## (101) surface of α-cristobalite SiO₂ with a single-silanol density of 4.9 nm⁻², surface O atom (bonded to Si, and to Hf of the adsorbate; 0.3 Å below the adsorbate-free surface's top heavy atom) beside the adsorbed product of the step O-Hf(NEtMe)3* + H2O → O-Hf(NEtMe)2(OH)* + HNEtMe (earlier: Hf(NEtMe)4 binds at O-H and loses NEtMe as HNEtMe), coverage 0.61 × 10¹⁴ cm⁻²
PBEsol ΔSCF on r2SCAN+rVV10 geometries results
remark: its lab check passed, but had no case like this; the product may have lower forms
O 1s binding energy (referenced to the vacuum level of the adsorbate-free surface, calibrated to one measured line): 536.43 eV
oxygen 1s core-electron binding energy shift (ΔCEBE) from the same level in the substrate: -1.51 eV

## hydroxylated monoclinic HfO₂(1̄11) surface (2.3 terminal OH/nm², 2.3 bridging OH/nm²), surface O atom (bonded to H and Hf, and to Si of the adsorbate; donating an H bond to O; 0.1 Å below the adsorbate-free surface's top heavy atom) beside intact adsorbed Si2Cl6, coverage 0.76 × 10¹⁴ cm⁻²
HSE06 ΔSCF on r2SCAN+rVV10 geometries results
remark: its lab check passed, but had no case like this; partly dissociated, with a bond stretched by over 18%; at best metastable, as a reacted form is lower
O 1s binding energy (referenced to the vacuum level of the adsorbate-free surface, calibrated to one measured line): 536.85 eV
oxygen 1s core-electron binding energy shift (ΔCEBE) from the same level in the substrate: 1.65 eV

## clean (0001) face of Al₂O₃ in the alpha phase, surface O atom (bonded to H and 3 Al; 0.1 Å below the adsorbate-free surface's top heavy atom) beside reacted HI (split into I (on Al) and H (on O)), coverage 0.73 × 10¹⁴ cm⁻²
HSE06 ΔSCF on r2SCAN+rVV10 geometries results
remark: its lab check passed, but had no case like this; other products may be lower
O 1s binding energy (referenced to the vacuum level of the adsorbate-free surface, calibrated to one measured line): 537.82 eV
oxygen 1s core-electron binding energy shift (ΔCEBE) from the same level in the substrate: 2.59 eV